alpha-Al2O3 (space group R-3c), iron-for-aluminum substitution, charge 0, spin 5/2, about C3 symmetry, nucleus: Al with 6 O at 1.84 to 1.97 Å, 3.22 Å from the atom with the most spin, mean of 3 alike; PBEsol on HSE06 geometries (remark: the isotropic part lacks core polarization); isotropic ²⁷Al hyperfine coupling a 1.45 MHz; axial ²⁷Al hyperfine coupling b (A∥ = a + 2b) 0.66 MHz